Formula, Space group, Case, Functional, Remark, Result, lab value
K4MnNi3F12, R-3m, -, r²SCAN, -, net magnetization 0.05 Bohr magnetons per atom, -
Ge1 Ir3 La1 Si1, "P6_3/mmc, no. 194", -, PBEsol, -, formation energy from the elements -0.79 eV atom⁻¹, -
Pt5 S1 Se6 Te3, "P3m1, no. 156", +1% (0001) biaxial strain, rev-vdW-DF2, -, V/N 21.6 Å3/atom, -
Ag1 La1 O2, "R-3m, no. 166", constrained to the KLaO2 lattice, PBEsol, -, calculated direct band gap 2.000 eV, -
alpha-Si3N4, "P31c, no. 159", "+5.4% shear, axes [0001] and [1-100]", PBEsol, doubtful, hole conductivity effective mass (directional harmonic mean) 1.361 m₀, -
NiSi2, Fm-3m, +2% biaxial strain in the (001) plane, PBEsol, -, mass per unit volume 4.789 g/cm^3; mean nearest-neighbour distance 2.349 Å; shortest Si nearest-neighbour distance 2.349 Å; maximum first-shell Si–neighbour separation r_max 2.349 Å; lattice strain Δd/d_0 of the (001) planes -2.754 %, "unstrained NiSi2 (cubic, Fm-3m): density = 4.83 g/cm³ (298 K)"
WTi3O8, P2/m, +0.75% shear strain between [010] and [001], vdW-DF-cx, -, calculated electronic band gap 0.00 eV, -
BaSrHf2O6, P4/mmm, -, PBE, -, V/N 14.5 Å3/atom, -
C1 N4 Zr5, "R-3m, no. 166", -, r²SCAN, doubtful: it includes the strain energy of another functional's geometry, formation energy from the elements -1.83 eV atom⁻¹, -
Hf1 S3 Se1 Sn1, -, free-standing 2D crystal, rev-vdW-DF2, -, calculated electronic band gap 0.00 eV, -
In5 P4 Sb1, "R3m, no. 160", -1% (11-20) biaxial strain, PET-OMat-S (machine-learned potential), -, V/N 27.9 Å3/atom, -
Ta7 Ti1, "P2/m, no. 10", -, SevenNet-0 (machine-learned potential), without LO-TO splitting, top zone-centre optical mode 151 cm^-1, -
N5 Nb1 Zr4, "Immm, no. 71", -, PET-OMat-S (machine-learned potential), without LO-TO splitting, top zone-centre optical mode 505 cm^-1, -
Ge2Bi2SeTe4, Cm, +1% biaxial strain in the (001) plane, WC, doubtful: the gap is so narrow that the bands may be inverted, hole conductivity effective mass (directional harmonic mean) 0.113 m₀, -
Cd2 Hg1 S4 Zn1, "P3m1, no. 156", -3% [11-20] uniaxial strain, PBEsol, -, mean lateral strain ε_lat 1.024 %, -
AsTe, Fm-3m, +0.5% biaxial strain in the (111) plane, LDA, doubtful, D(E) averaged from about 0.2 eV below to about 0.2 eV above E_F 0.530 states/eV per atom; mean magnitude of the group velocity on the Fermi surface 14.84 10⁵ m/s, -
Zn3Al2Ge3N8, Pm, -, MACE-MPA-0 (machine-learned potential), -, formation energy from the elements -0.29 eV atom⁻¹, -
InAu2Sb3, Imm2, -, PET-MAD-S 1.6 (machine-learned potential), -, formation energy from the elements -0.01 eV atom⁻¹, -
BiInTe3, -, sheet, PW91, -, workfunction 4.77 eV, -
B2 In1 N2 P1, "P3m1, no. 156", -, r²SCAN, -, formation energy from the elements -0.17 eV atom⁻¹, -
Cr3 O8 P2, "P2_1/c, no. 14", -, PBE+U, -, formation energy from the elements -2.48 eV atom⁻¹, -
GaAl4PAs4, R3m, -1% biaxial strain in the (0001) plane, PBE, -, E_strain 2.304 meV per atom; avg. in-plane stress (+ = tension) -1.632 GPa, -
Pt2Si3C3Sn2, P3m1, "+2.4% biaxial strain in the (11-20) plane, other dimensions held", optB86b-vdW, -, calculated electronic band gap 0.00 eV, -
NbRu2Pt, Fm-3m, -, r²SCAN, -, minimum optical phonon frequency ω_min at the Γ point (imaginary modes negative) 98.37 cm^-1, -